Calculations on the N_O defect in a-In-Ga-Zn-O with a cation ratio of In:Ga:Zn = 2:1:2 (O site, originally CN = 4 with r(Zn–O) = 2.03, 2.08 Å and r(In–O) = 2.11, 2.25 Å) with r²SCAN (remark: a learned potential made the glass; not checked against measurements, and a related check on crystals missed; one site in one model; in a larger cell the conduction band may take its electrons) yield a (+/-) CTL above the VBM of 0.79 eV.
Calculations on C on Ga's site in GaAl7N8 in Cm (an ordered alloy) with HSE (remark: a charge may not be stable; the host's gap may be too narrow; this method missed its lab check) yield a (+/0) CTL above the VBM of 3.87 eV, a (+/0) CTL below the CBM of 1.36 eV, a (0/-) CTL above the VBM of 3.92 eV and a (0/-) CTL below the CBM of 1.31 eV.
With HSE, we obtain for an interstitial palladium atom (Pd$_\text{i}$) in β-silicon carbide (remark: a lower state may be missing; less sure for a partly filled d or f shell; this method missed its lab check) a (2+/+) CTL above the VBM of 0.32 eV, a (2+/+) CTL below the CBM of 1.91 eV, a (+/0) CTL above the VBM of 0.88 eV and a (+/0) CTL below the CBM of 1.34 eV.
Calculations on an interstitial cobalt atom (Co$_\text{i}$) in boron carbide in Cm with r²SCAN with HSE06 band edges (remark: a lower state may be missing; less sure for a partly filled d or f shell; the host's gap may be too narrow) yield a (2+/+) CTL above the VBM of 0.52 eV, a (2+/+) CTL below the CBM of 3.28 eV, a (+/0) CTL above the VBM of 1.58 eV, a (+/0) CTL below the CBM of 2.22 eV, a (0/-) CTL above the VBM of 2.45 eV and a (0/-) CTL below the CBM of 1.34 eV.
Calculations on the adsorbed F atom on suspended monolayer GeS with the puckered, black-phosphorus-like structure with rev-vdW-DF2 (remark: such values missed their lab check) yield a (+/-) CTL above the VBM of 0.57 eV, a (+/-) CTL below the CBM of 1.08 eV and an ε(+1/-1) − E$_{vac}$ of -4.58 eV.
With r²SCAN+rVV10 on r²SCAN geometries, we obtain for an interstitial Ir atom in fluorinated silicate glass (SiOF) containing 7% F (mean over the most stable site of each cell) (remark: not checked against measurements; the glass is a bond-switching model; inside a band) a (3+/2+) CTL above the VBM of -0.97 eV.
Calculations on molybdenum incorporated on the aluminum sublattice (MoAl) in alpha-aluminium oxide in R$\bar{3}$c (ground-state configuration in each charge state) with HSE (remark: not checked against measurements) yield a (+/0) CTL above the VBM of 3.46 eV, a dε(+1/0)/dP, referenced to the VBM of 7 meV/GPa and a pressure dependence of the (+1/0) level depth below E$_C$, d(E$_C$ − E$_T$)/dP of 44 meV/GPa.
Calculations on H on N's site in Ta3N5 in Cmcm (on the 8f site with 3 Ta neighbours at a mean 2.01 Å) with r²SCAN with HSE06 band edges + a hydrogenic model with r²SCAN's band mass yield a (2+/+) CTL above the VBM of 2.26 eV, a (2+/+) CTL below the CBM of 0.01 eV, a (+/0) CTL above the VBM of 2.27 eV and a (+/0) CTL below the CBM of 0.00 eV.
With r²SCAN+rVV10, we obtain for a vacancy of S beside a vacancy of S across the layer in free-standing monolayer SnS (puckered) (remark: an unsure charge correction; such values missed their lab check) a (2+/+) CTL above the VBM of 0.34 eV, a (2+/+) CTL below the CBM of 1.53 eV, an ε(+2/+1) − E$_{vac}$ of -4.61 eV, a (-/2-) CTL above the VBM of 1.41 eV, a (-/2-) CTL below the CBM of 0.46 eV and an ε(-1/-2) − E$_{vac}$ of -3.54 eV.
With HSE, we obtain for an interstitial hydrogen atom complexed with a silicon vacancy (H$_\text{i}$–V$_\text{Si}$) in silicon-I (ground-state configuration in each charge state) a (+/0) CTL above the VBM of 0.19 eV, a dε(+1/0)/dP, referenced to the VBM of -39 meV/GPa and a pressure dependence of the (+1/0) level depth below E$_C$, d(E$_C$ − E$_T$)/dP of 21 meV/GPa.
With DD-RSH-CAM, we obtain for gallium incorporated on the tungsten sublattice (GaW) in 2H-tungsten diselenide in P6$_3$/mmc (remark: this method missed its lab check) a (0/-) CTL above the VBM of 0.56 eV, a (0/-) CTL below the CBM of 0.95 eV, a (-/2-) CTL above the VBM of 1.08 eV and a (-/2-) CTL below the CBM of 0.43 eV.
With G0W0@r²SCAN + r²SCAN relaxation energies, we obtain for an interstitial aluminum atom (Al$_\text{i}$) in β-silicon nitride (remark: a lower state may be missing; a charge may not be stable; the host's gap may be too narrow; not converged with the cell's size; not checked against measurements) a (2+/+) CTL above the VBM of 1.66 eV.
With r²SCAN+rVV10, we obtain for bismuth atom replacing sulfur in a free-standing 2H-MoS$_2$ monolayer (remark: such values missed their lab check) a (+/0) CTL above the VBM of -0.04 eV, a (+/0) CTL below the CBM of 1.81 eV, an ε(+1/0) − E$_{vac}$ of -6.20 eV, a (0/-) CTL above the VBM of 0.88 eV, a (0/-) CTL below the CBM of 0.89 eV and an ε(0/-1) − E$_{vac}$ of -5.28 eV.
With HISS, we obtain for Re on Si's site in α-quartz SiO2 in P3221 (net spin 4 μB at charge -1 and 3 μB at charge -2, in a metastable form at charge -2) (remark: the spin is unsure; this method missed its lab check) a (-/2-) CTL above the VBM of 8.29 eV and a (-/2-) CTL below the CBM of 0.68 eV.
Calculations on a vacancy on the oxygen sublattice complexed with niobium incorporated on the hafnium sublattice (VO–NbHf) in m-hafnium dioxide (O site in a shell of 4 Hf, mean radius 2.20 Å, charge states -1 and -2 with net moments of 2 μB and 1 μB respectively) with HSE yield a (-/2-) CTL above the VBM of 5.40 eV and a (-/2-) CTL below the CBM of 0.32 eV.
Calculations on an interstitial tungsten atom (W$_\text{i}$) in rhombohedral LN in R3c with r²SCAN with HSE06 band edges (remark: a lower state may be missing; spin-orbit coupling matters here, and is left out; less sure for a partly filled d or f shell; the host's gap is unsure; the guest may have taken a host atom's site) yield a (2+/0) CTL above the VBM of 4.03 eV and a (2+/0) CTL below the CBM of 1.00 eV.
Calculations on a vacancy on the yttrium sublattice (VY) in C-type yttrium(III) oxide (ground-state configuration in each charge state) with DD-r²SCAN (remark: its two charges lie on unlike sites or axes; not checked against measurements) yield a (0/3-) CTL above the VBM of 2.45 eV, a dε(0/-3)/dP, referenced to the VBM of 19 meV/GPa and a pressure dependence of the (0/-3) level depth below E$_C$, d(E$_C$ − E$_T$)/dP of 10 meV/GPa.
Calculations on titanium incorporated on the zirconium sublattice (TiZr) in monoclinic zirconium oxide (ground-state configuration in each charge state) with DD-r²SCAN (remark: not checked against measurements) yield a (-/2-) CTL above the VBM of 5.53 eV, a dε(-1/-2)/dP, referenced to the VBM of 37 meV/GPa and a pressure dependence of the (-1/-2) level depth below E$_C$, d(E$_C$ − E$_T$)/dP of -35 meV/GPa.
With HSE, we obtain for lithium incorporated on the indium sublattice (LiIn) in bixbyite indium sesquioxide (ground-state configuration in each charge state) (remark: not checked against measurements) a (0/2-) CTL above the VBM of 1.71 eV, a dε(0/-2)/dP, referenced to the VBM of 11 meV/GPa and a pressure dependence of the (0/-2) level depth below E$_C$, d(E$_C$ − E$_T$)/dP of 26 meV/GPa.
Calculations on ruthenium incorporated on the arsenic sublattice (RuAs) in monoclinic arsenic(III) telluride (4i Wyckoff site, 6 Te neighbours, mean distance 2.87 Å) with DD-RSH-CAM (remark: spin-orbit coupling matters here, and is left out; less sure for a partly filled d or f shell; this method missed its lab check) yield a (0/-) CTL above the VBM of 0.23 eV and a (0/-) CTL below the CBM of 0.37 eV.
With r²SCAN, we obtain for N on O's site next to N on O's site in hexagonal La2O3 in P-3m1 (in its lowest form at each charge) (remark: the pair may not be bound; not checked against measurements) a (2+/2-) CTL above the VBM of 2.23 eV, a dε(+2/-2)/dP, referenced to the VBM of -16 meV/GPa and a pressure dependence of the (+2/-2) level depth below E$_C$, d(E$_C$ − E$_T$)/dP of 17 meV/GPa.
Calculations on an extra La atom in amorphous SiO2 with one OH group to six Si (mean over cells' lowest sites) with PBEsol on r²SCAN geometries (remark: not checked against measurements; the glass is a bond-switching model) yield a (3+/+) CTL above the VBM of 1.39 eV and a (+/0) CTL above the VBM of 5.14 eV.
With HSE, we obtain for a vacancy of Se beside a vacancy of Se across the layer in free-standing monolayer 1T-PtSe2 (remark: an unsure charge correction; such values missed their lab check) a (2+/+) CTL above the VBM of -0.27 eV, a (2+/+) CTL below the CBM of 2.25 eV and an ε(+2/+1) − E$_{vac}$ of -6.40 eV.
Calculations on gallium incorporated on the titanium sublattice (GaTi) in tetragonal barium titanium oxide with r²SCAN with HSE06 band edges + a polaron self-interaction correction (remark: the perfect host is probably unstable at 0 K; a charge may not be stable; the host's gap is unsure; the carriers probably lie mostly on the host's atoms; this method missed its lab check) yield a (0/-) CTL above the VBM of 0.37 eV and a (0/-) CTL below the CBM of 2.94 eV.